Computed values

compound; system; functional; remark; relative energy (on-surface nitrogen taken as zero) [eV]
interstitial nitrogen just below the copper (100) surface; N coverage 5.1 atoms/nm² (3 per cell), most weakly bound atom at its most stable site 2.15–4.3 Å below the surface, the rest staying adsorbed; RPBE on rescaled rev-vdW-DF2 geometries; "the same calculation in rev-vdW-DF2 missed its lab check on pure metals; reference state: metastable, as a structure with two adatoms bonded lies lower"; 1.20